First-principles data

aqueous [Cu(NH2OH)(H2O)5]²⁺, octahedral, doublet, ligand bound by 1 amine N, protonated at O on N; ligand, in any protonation state: hydroxylamine / ωB97M-V/SMD//B3LYP-D4 with no outer waters / Wiberg bond order from Cu to the ligand's amine N 0.28 / lowest Wiberg bond order from Cu to water 0.06 / highest Wiberg bond order from Cu to water 0.17
aqueous [Cu(C₂H₇NO)(H₂O)₂]⁺ ion, T-shaped, singlet, ligand bound by 1 amine N, protonated at alcohol O; ligand, in any protonation state: ethanolamine / ωB97M-V/SMD//B3LYP-D4 with no outer waters / Wiberg bond order from Cu to the ligand's amine N 0.27 / lowest Wiberg bond order from Cu to water 0.05 / highest Wiberg bond order from Cu to water 0.18